At the DFT (r2SCAN) level, Ta₅(NH₂)N₈ in C2/m shows a total magnetic moment per atom of 0.00 μB/atom.
According to DFT (r2SCAN), a (111)-oriented surface of Bi₂GeO₅ in Cmc2₁ has a specific surface energy of 0.87 J/m².
According to DFT (r2SCAN), the cesium protactinium nitride CsPaN₂ in I4̄2d has a total magnetic moment per atom of 0.00 μB/atom.
According to r2SCAN+rVV10, P-6m2 WC(10-11) on P63/mmc Ta2GaC(0001) has a work of separation (WoS) of 5.66 J/m², a closest atomic contact across the interface of 2.33 Å and a contact potential difference Φ(WC) − Φ(Ta₂GaC) of -0.839 eV.
At the r2SCAN+rVV10 with HSE06 band edges level, MgBr₂ (0001) (P3̄m1) grown on HgCdTe₂ (100) (P4̄m2) [zincblende (110)], coincidence cell 4 shows a valence band lineup (MgBr₂ measured from HgCdTe₂) of -2.66 eV and a conduction band lineup (MgBr₂ measured from HgCdTe₂) of 2.37 eV.
According to r2SCAN+rVV10 with HSE06 band edges, MgO (100) (Fm3̄m) grown on CdSe (110) (F4̄3m) has a valence band lineup (MgO measured from CdSe) of -1.12 eV and a conduction band lineup (MgO measured from CdSe) of 4.18 eV.
At the DFT (r2SCAN) level, a (112)-oriented surface of Zr₃Re₃OsBe₂ intermetallic in P4₃22 shows a specific surface energy of 2.72 J/m².
According to r2SCAN+rVV10, V₆CN₂ in P312 has a heat of formation of -0.97 eV per atom.
According to r2SCAN+rVV10, Co₂FeAl (111) (Fm3̄m) grown on CaF₂ (111) (Fm3̄m) has a closest atomic contact across the interface of 1.91 Å and an interface dipole barrier of 1.83 eV.
At the r2SCAN+rVV10 with HSE06 band edges level, the NbIr₃ (110) (Pm3̄m)/SnO₂ (110) (P4₂/mnm) interface (remark: this method failed a lab check: a barrier's change between two metals on one substrate) shows an n-SBH of -0.0411 eV and a p-SBH of 2.89 eV.
At the r2SCAN+rVV10 with HSE06 band edges level, the TaN (101̄1) (P6̄2m)/MgSiN₂ (010) (Pna2₁) interface (remark: this method failed a lab check: a barrier's change between two metals on one substrate) shows an n-SBH of 2.84 eV and a p-SBH of 2.75 eV.
At the r2SCAN+rVV10 with HSE06 band edges level, R-3 MgTiO3(01-12) on R-3c Ga2O3(01-12), fit 2 shows a valence band lineup (MgTiO₃ measured from Ga₂O₃) of -0.232 eV and a conduction band lineup (MgTiO₃ measured from Ga₂O₃) of 0.399 eV.
According to r2SCAN+rVV10, ScAl₃N₄ (010) (Cm) [wurtzite (11-20)] grown on CaCO₃ (101̄1) (R3̄c) has a work of separation (WoS) of 1.19 J/m², a closest atomic contact across the interface of 1.83 Å and an interface dipole barrier of 0.190 eV.
At the r2SCAN+rVV10 level, the Ru (0001)–1L-PtTe₂ interface shows a Wad (unrelaxed) of 1.90 J/m², an interfacial separation d_int of 2.44 Å, a work function Φ of the contact of 5.24 eV and a vacuum level change (sheet-covered minus bare surface) of -0.510 eV.
At the r2SCAN+rVV10 with HSE06 band edges level, the IrO₂ (110)–1L-WS₂ interface (remark: this method failed a lab check: a barrier's change between two contacts, against spectra) shows an n-SBH of 1.52 eV and a p-SBH of 0.548 eV.
According to r2SCAN+rVV10, Ti₃Al (0001) (P6₃/mmc) grown on BAs (111)A (F4̄3m), coincidence cell 3 has a closest atomic contact across the interface of 2.15 Å and an interface dipole barrier of 0.440 eV.
At the HSE06 + spin-orbit coupling level, the Ge/Si₁₋ₓGeₓ (x = 0.5625) heterojunction on a (001) Si₀.₂₅Ge₀.₇₅ substrate shows a conduction band lineup (Si₀.₄₃₇₅Ge₀.₅₆₂₅ measured from Ge) of -0.228 eV, a valence band lineup (Ge measured from Si₀.₄₃₇₅Ge₀.₅₆₂₅) of 0.378 eV, a calculated band gap of Ge of 0.704 eV and a calculated band gap of Si₀.₄₃₇₅Ge₀.₅₆₂₅ of 0.855 eV.
According to r2SCAN+rVV10 with HSE06 band edges, R3c LiTaO3(11-20) on Fd-3m La2Hf2O7(110) has a valence band lineup (LiTaO₃ measured from La₂Hf₂O₇) of -0.601 eV and a conduction band lineup (LiTaO₃ measured from La₂Hf₂O₇) of -1.26 eV.
At the HSE06 + spin-orbit coupling level, the In₀.₂₅Ga₀.₇₅As₀.₀₆₂₅Sb₀.₉₃₇₅/AlₓGa₁₋ₓSb (x = 0.375) heterojunction on a (001) GaSb substrate shows a conduction band lineup (Al₀.₃₇₅Ga₀.₆₂₅Sb measured from In₀.₂₅Ga₀.₇₅As₀.₀₆₂₅Sb₀.₉₃₇₅) of 0.498 eV, a valence band lineup (In₀.₂₅Ga₀.₇₅As₀.₀₆₂₅Sb₀.₉₃₇₅ measured from Al₀.₃₇₅Ga₀.₆₂₅Sb) of 0.214 eV, a calculated band gap of In₀.₂₅Ga₀.₇₅As₀.₀₆₂₅Sb₀.₉₃₇₅ of 0.345 eV and a calculated band gap of Al₀.₃₇₅Ga₀.₆₂₅Sb of 1.06 eV.
At the DD-RSH-CAM with spin-orbit coupling level, PbY₂SnTa₂O₁₂ in P2/c shows a calculated band gap of 3.64 eV.
At the r2SCAN+rVV10 level, Pm-3m VTc(110) on I4/mmm SnF4(001), fit 2 shows a closest atomic contact across the interface of 2.02 Å and an interface dipole barrier of -2.56 eV.
According to r2SCAN+rVV10, BaNiO₃ (101̄0) (P6₃/mmc) grown on TiO₂ (101) (P4₂/mnm) has a work of separation (WoS) of 0.625 J/m², a closest atomic contact across the interface of 2.35 Å and an interface dipole barrier of -2.37 eV.
According to DFT (r2SCAN), the Cu(In) solid solution has a change in stacking fault energy per unit solute concentration of -5.08 mJ/m² per at.%, a stacking fault energy at zero solute concentration of 51.1 mJ/m² and an excess volume per solute atom of 9.81 Å³.
According to HSE06 with r2SCAN's spin-orbit shift, WTeS on WSe2 has a calculated band gap of WSe₂ of 1.72 eV and a calculated band gap of WTeS of 1.65 eV.